With r²SCAN+U, we obtain for LiCo$_3$Ge$_2$O$_8$ in C2/m, #12 a total magnetic moment per atom of 0.00 μB per atom.